DFT results

Compound & Case & Method & Absolute frequency of the imaginary mode [cm⁻¹] & Length of the extra iridium-aluminum bond connecting the two reaction partners [Å] & Bond order (Mayer) of the additional Ir···Al bonding interaction between the reactants & Σq_Hirshfeld (atoms of reactant 1) [e] \\
\hline
transition state of the gas-phase ligand exchange Ir(MeCp)(cod) + Al(CH3)3 → Ir(CH3)(cod) + Al(MeCp)(CH3)2 & singlet path; cod: 1,5-cyclooctadiene & ωB97X-D3(BJ) & 61 & 2.37 & 0.65 & 0.08 \\